DFT results

Mn2Ni3Si in P63/mmc, Al substituting for Si, 1 in 6 by HSE06 -> electronic DOS in a window of about ±0.4 eV centered on the Fermi energy 0.327 states/eV per atom, spin polarisation in the vicinity of the Fermi level -0.32 %, total magnetic moment per cell 55.97 μ_B, largest atomic spin magnetic moment 4.235 μ_B
orthorhombic LaTa2N4 in Cmcm, no. 63 by HISS -> electronic DOS in a window of about ±0.4 eV centered on the Fermi energy 0.128 states/eV per atom